arsenic substituted for silicon at the Σ11 (113)[1-10] symmetrical tilt grain boundary in fluorite-structured CoSi2, one solute atom per 0.94 nm² / GGA-PBEsol (remark: not checked against measurements) / minimum segregation energy over all sites, relative to a substitutional site in bulk CoSi2 (negative if bound): -0.17 eV